Calculated properties

1. cubic MgZrF<sub>6</sub>: r2SCAN, of the electrons alone, at long wavelengths index of refraction (n) 1.399, n<sub>max</sub> − n<sub>min</sub> 0.000
2. cubic Rb<sub>2</sub>SiF<sub>6</sub> [Fm-3m]: r2SCAN, of the electrons alone, at long wavelengths index of refraction (n) 1.373, n<sub>max</sub> − n<sub>min</sub> 0.000 [experiment: refractive index = 1.3534 (at 589 nm)]
3. Cs3CoF6 [Fm-3m]: r2SCAN, of the electrons alone, at long wavelengths index of refraction (n) 1.570, n<sub>max</sub> − n<sub>min</sub> 0.000
4. Ba2ScSbO6 [Fm-3m]: r2SCAN, of the electrons alone, at long wavelengths index of refraction (n) 2.050, n<sub>max</sub> − n<sub>min</sub> 0.000